1. pair of neutral In and Sn atoms in vacuum, head-on impact, CM-frame energies, lowest electronic state obtained: scalar-relativistic CCSD(T) (remark: not checked against measurements) distance of closest approach at 1 eV 2.128 angstrom, distance of closest approach at 3 eV 1.991 angstrom, distance of closest approach at 10 eV 1.762 angstrom, distance of closest approach at 30 eV 1.513 angstrom, distance of closest approach at 100 eV 1.236 angstrom
2. pair of neutral S and Tl atoms in vacuum, head-on impact, CM-frame energies, lowest electronic state obtained: scalar-relativistic Hartree-Fock (remark: not checked against measurements; lacks spin-orbit coupling, which matters here) distance of closest approach at 1 eV 1.930 angstrom, distance of closest approach at 3 eV 1.819 angstrom, distance of closest approach at 10 eV 1.621 angstrom, distance of closest approach at 30 eV 1.384 angstrom, distance of closest approach at 100 eV 1.094 angstrom
3. pair of neutral He and Pt atoms in vacuum, head-on impact, CM-frame energies, lowest electronic state obtained: scalar-relativistic Hartree-Fock (remark: not checked against measurements; lacks spin-orbit coupling, which matters here) distance of closest approach at 1 eV 1.739 angstrom, distance of closest approach at 3 eV 1.387 angstrom, distance of closest approach at 10 eV 1.111 angstrom, distance of closest approach at 30 eV 0.894 angstrom, distance of closest approach at 100 eV 0.664 angstrom
4. pair of neutral C and F atoms in vacuum, head-on impact, CM-frame energies, lowest electronic state obtained: scalar-relativistic PBE0 (remark: not checked against measurements) distance of closest approach at 1000 eV 0.2289 angstrom, distance of closest approach at 3000 eV 0.1255 angstrom
5. an isolated pair of neutral Be and Na atoms, lowest electronic state found, head-on collision, by centre-of-mass energy: scalar-relativistic LDA (remark: not checked against measurements) distance of closest approach at 1 eV 1.919 angstrom, distance of closest approach at 3 eV 1.595 angstrom, distance of closest approach at 10 eV 1.126 angstrom, distance of closest approach at 30 eV 0.822 angstrom, distance of closest approach at 100 eV 0.581 angstrom, distance of closest approach at 300 eV 0.3864 angstrom
6. pair of neutral K and Bi atoms in vacuum, head-on impact, CM-frame energies, lowest electronic state obtained: scalar-relativistic LDA (remark: not checked against measurements; lacks spin-orbit coupling, which matters here) distance of closest approach at 1 eV 2.299 angstrom, distance of closest approach at 3 eV 2.079 angstrom, distance of closest approach at 10 eV 1.781 angstrom, distance of closest approach at 30 eV 1.495 angstrom, distance of closest approach at 100 eV 1.175 angstrom
7. pair of neutral Ne and Y atoms in vacuum, head-on impact, CM-frame energies, lowest electronic state obtained: scalar-relativistic Hartree-Fock (remark: not checked against measurements) distance of closest approach at 1 eV 2.137 angstrom, distance of closest approach at 3 eV 1.807 angstrom, distance of closest approach at 10 eV 1.502 angstrom, distance of closest approach at 30 eV 1.220 angstrom, distance of closest approach at 100 eV 0.910 angstrom, distance of closest approach at 300 eV 0.684 angstrom
8. an isolated pair of neutral Rh and Bi atoms, lowest electronic state found, head-on collision, by centre-of-mass energy: scalar-relativistic CCSD(T) (remark: not checked against measurements; lacks spin-orbit coupling, which matters here) distance of closest approach at 1 eV 1.965 angstrom, distance of closest approach at 3 eV 1.888 angstrom, distance of closest approach at 10 eV 1.734 angstrom, distance of closest approach at 30 eV 1.535 angstrom, distance of closest approach at 100 eV 1.271 angstrom
9. system of two uncharged Ni atoms in free space, head-on impact, CM-frame energies, lowest electronic state obtained: scalar-relativistic MP2 (remark: not checked against measurements; less sure, as one determinant describes the pair poorly; far from CCSD(T), as second order isn't enough) distance of closest approach at 1 eV 1.518 angstrom
10. pair of neutral Ga and Ta atoms in vacuum, head-on impact, CM-frame energies, lowest electronic state obtained: scalar-relativistic r²SCAN (remark: not checked against measurements; lacks spin-orbit coupling, which matters here) distance of closest approach at 1 eV 1.946 angstrom, distance of closest approach at 3 eV 1.831 angstrom, distance of closest approach at 10 eV 1.618 angstrom, distance of closest approach at 30 eV 1.381 angstrom, distance of closest approach at 100 eV 1.112 angstrom
11. pair of neutral Be and Al atoms in vacuum, head-on impact, CM-frame energies, lowest electronic state obtained: scalar-relativistic PBE0 (remark: not checked against measurements) distance of closest approach at 1000 eV 0.2297 angstrom, distance of closest approach at 3000 eV 0.1223 angstrom
12. an isolated pair of neutral Br and Ba atoms, lowest electronic state found, head-on collision, by centre-of-mass energy: scalar-relativistic CCSD(T) (remark: not checked against measurements) distance of closest approach at 3000 eV 0.4859 angstrom
13. pair of neutral Nb and I atoms in vacuum, head-on impact, CM-frame energies, lowest electronic state obtained: scalar-relativistic Hartree-Fock (remark: not checked against measurements) distance of closest approach at 1 eV 2.156 angstrom, distance of closest approach at 3 eV 2.052 angstrom, distance of closest approach at 10 eV 1.847 angstrom, distance of closest approach at 30 eV 1.589 angstrom, distance of closest approach at 100 eV 1.267 angstrom, distance of closest approach at 300 eV 0.975 angstrom
14. pair of neutral Be and Cd atoms in vacuum, head-on impact, CM-frame energies, lowest electronic state obtained: scalar-relativistic PBE0 (remark: not checked against measurements) distance of closest approach at 1000 eV 0.3631 angstrom, distance of closest approach at 3000 eV 0.2257 angstrom
15. an isolated pair of neutral Na and Br atoms, lowest electronic state found, head-on collision, by centre-of-mass energy: scalar-relativistic ωB97M-V (remark: not checked against measurements) distance of closest approach at 1 eV 1.750 angstrom, distance of closest approach at 3 eV 1.665 angstrom, distance of closest approach at 10 eV 1.473 angstrom, distance of closest approach at 30 eV 1.201 angstrom, distance of closest approach at 100 eV 0.902 angstrom, distance of closest approach at 300 eV 0.683 angstrom
16. an isolated pair of neutral B and Na atoms, lowest electronic state found, head-on collision, by centre-of-mass energy: scalar-relativistic PBE0 (remark: not checked against measurements) distance of closest approach at 1 eV 1.726 angstrom, distance of closest approach at 3 eV 1.504 angstrom, distance of closest approach at 10 eV 1.156 angstrom, distance of closest approach at 30 eV 0.850 angstrom, distance of closest approach at 100 eV 0.602 angstrom, distance of closest approach at 300 eV 0.4159 angstrom
17. pair of neutral F and I atoms in vacuum, head-on impact, CM-frame energies, lowest electronic state obtained: scalar-relativistic ωB97M-V (remark: not checked against measurements) distance of closest approach at 1 eV 1.515 angstrom, distance of closest approach at 3 eV 1.456 angstrom, distance of closest approach at 10 eV 1.331 angstrom, distance of closest approach at 30 eV 1.165 angstrom, distance of closest approach at 100 eV 0.946 angstrom, distance of closest approach at 300 eV 0.717 angstrom
18. pair of neutral Mg and Mn atoms in vacuum, head-on impact, CM-frame energies, lowest electronic state obtained: scalar-relativistic r²SCAN (remark: not checked against measurements) distance of closest approach at 1 eV 2.151 angstrom, distance of closest approach at 3 eV 1.849 angstrom, distance of closest approach at 10 eV 1.456 angstrom, distance of closest approach at 30 eV 1.166 angstrom, distance of closest approach at 100 eV 0.890 angstrom, distance of closest approach at 300 eV 0.637 angstrom
19. pair of neutral Cl and Br atoms in vacuum, head-on impact, CM-frame energies, lowest electronic state obtained: scalar-relativistic CCSD(T) (remark: not checked against measurements) distance of closest approach at 1000 eV 0.526 angstrom
20. pair of neutral O and Ta atoms in vacuum, head-on impact, CM-frame energies, lowest electronic state obtained: scalar-relativistic ωB97M-V (remark: not checked against measurements) distance of closest approach at 300 eV 0.674 angstrom, distance of closest approach at 1000 eV 0.4754 angstrom, distance of closest approach at 3000 eV 0.3234 angstrom
21. pair of neutral Zn and La atoms in vacuum, head-on impact, CM-frame energies, lowest electronic state obtained: scalar-relativistic PBE0 (remark: not checked against measurements) distance of closest approach at 1 eV 2.251 angstrom, distance of closest approach at 3 eV 2.037 angstrom, distance of closest approach at 10 eV 1.727 angstrom, distance of closest approach at 30 eV 1.430 angstrom, distance of closest approach at 100 eV 1.124 angstrom, distance of closest approach at 300 eV 0.883 angstrom
22. pair of neutral N and Cl atoms in vacuum, head-on impact, CM-frame energies, lowest electronic state obtained: scalar-relativistic LDA (remark: not checked against measurements) distance of closest approach at 1 eV 1.197 angstrom, distance of closest approach at 3 eV 1.154 angstrom, distance of closest approach at 10 eV 1.058 angstrom, distance of closest approach at 30 eV 0.921 angstrom, distance of closest approach at 100 eV 0.731 angstrom, distance of closest approach at 300 eV 0.516 angstrom
23. pair of neutral As and Tc atoms in vacuum, head-on impact, CM-frame energies, lowest electronic state obtained: scalar-relativistic r²SCAN (remark: not checked against measurements; r2SCAN's free Tc atom has a configuration that isn't the lowest in CCSD(T)) distance of closest approach at 1 eV 1.766 angstrom, distance of closest approach at 3 eV 1.698 angstrom, distance of closest approach at 10 eV 1.554 angstrom, distance of closest approach at 30 eV 1.361 angstrom, distance of closest approach at 100 eV 1.105 angstrom
24. pair of neutral O and Ag atoms in vacuum, head-on impact, CM-frame energies, lowest electronic state obtained: scalar-relativistic PBE0 (remark: not checked against measurements) distance of closest approach at 1000 eV 0.4551 angstrom, distance of closest approach at 3000 eV 0.2951 angstrom
25. an isolated pair of neutral He and Li atoms, lowest electronic state found, head-on collision, by centre-of-mass energy: scalar-relativistic Hartree-Fock (remark: not checked against measurements) distance of closest approach at 1 eV 1.306 angstrom, distance of closest approach at 3 eV 1.033 angstrom, distance of closest approach at 10 eV 0.774 angstrom, distance of closest approach at 30 eV 0.545 angstrom, distance of closest approach at 100 eV 0.3053 angstrom, distance of closest approach at 300 eV 0.1513 angstrom
26. pair of neutral O and Na atoms in vacuum, head-on impact, CM-frame energies, lowest electronic state obtained: scalar-relativistic Hartree-Fock (remark: not checked against measurements) distance of closest approach at 1 eV 1.538 angstrom, distance of closest approach at 3 eV 1.415 angstrom, distance of closest approach at 10 eV 1.214 angstrom, distance of closest approach at 30 eV 0.923 angstrom, distance of closest approach at 100 eV 0.652 angstrom, distance of closest approach at 300 eV 0.4666 angstrom
27. pair of neutral Cs and Lu atoms in vacuum, head-on impact, CM-frame energies, lowest electronic state obtained: scalar-relativistic MP2 (remark: not checked against measurements; less sure, as one determinant describes the pair poorly) distance of closest approach at 3 eV 2.351 angstrom
28. an isolated pair of neutral Co and Tc atoms, lowest electronic state found, head-on collision, by centre-of-mass energy: scalar-relativistic CCSD(T) (remark: not checked against measurements) distance of closest approach at 100 eV 1.006 angstrom, distance of closest approach at 300 eV 0.800 angstrom, distance of closest approach at 1000 eV 0.601 angstrom, distance of closest approach at 3000 eV 0.4228 angstrom
29. pair of neutral Rh and Ag atoms in vacuum, head-on impact, CM-frame energies, lowest electronic state obtained: scalar-relativistic PBE0 (remark: not checked against measurements) distance of closest approach at 1 eV 2.008 angstrom, distance of closest approach at 3 eV 1.894 angstrom, distance of closest approach at 10 eV 1.685 angstrom, distance of closest approach at 30 eV 1.448 angstrom, distance of closest approach at 100 eV 1.175 angstrom, distance of closest approach at 300 eV 0.928 angstrom
30. pair of neutral Lu and Au atoms in vacuum, head-on impact, CM-frame energies, lowest electronic state obtained: scalar-relativistic Hartree-Fock (remark: not checked against measurements) distance of closest approach at 1 eV 2.073 angstrom, distance of closest approach at 3 eV 1.980 angstrom, distance of closest approach at 10 eV 1.758 angstrom, distance of closest approach at 30 eV 1.507 angstrom, distance of closest approach at 100 eV 1.231 angstrom, distance of closest approach at 300 eV 0.995 angstrom
31. an isolated pair of neutral B and Ir atoms, lowest electronic state found, head-on collision, by centre-of-mass energy: scalar-relativistic MP2 (remark: not checked against measurements) distance of closest approach at 1000 eV 0.4201 angstrom, distance of closest approach at 3000 eV 0.2753 angstrom
32. pair of neutral Sc and Re atoms in vacuum, head-on impact, CM-frame energies, lowest electronic state obtained: scalar-relativistic Hartree-Fock (remark: not checked against measurements) distance of closest approach at 300 eV 0.846 angstrom, distance of closest approach at 1000 eV 0.622 angstrom, distance of closest approach at 3000 eV 0.4427 angstrom